Calculated properties

With r²SCAN+rVV10, we obtain for orthorhombic C$_4$H$_{14}$F$_5$InN$_2$ (space group Ibam) an energy separation ΔE to the next valence band of 0.00 eV. Calculations on C18H14FNO2 (space group P-1) with r²SCAN+rVV10 yield an energy separation ΔE to the next valence band of 0.20 eV. Calculations on orthorhombic C$_7$H$_9$NO$_3$ (space group P2$_1$2$_1$2$_1$) with r²SCAN+rVV10 yield an energy separation ΔE to the next valence band of 0.00 eV. Calculations on cubic PtBe$_5$ (space group F$\bar{4}$3m) with r2SCAN yield an energy separation ΔE to the next valence band of 1.14 eV.